First-principles data

Compound	Case	Theory	Remark	Infrared intensity (per cell, field normal to the surface) [km/mol]
otherwise H-covered Si(110)	band of the rock of CH3 bonded to Si (mixed with the wag of SiH2 bonded to C and Si; Si-C stretch of CH3 bonded to Si; the lower in wavenumber of 2 such; one mode per cell) at the reacting site before the step SiH2CH3* → SiH* + CH4(g) (at two bonded surface atoms (Si-SiH2CH3 and Si-H)), 1.3 nm² cell	r2SCAN+rVV10	not checked against measurements; this method's intensities are noisy on Si and Ge, and weak ones by twofold or more	4.4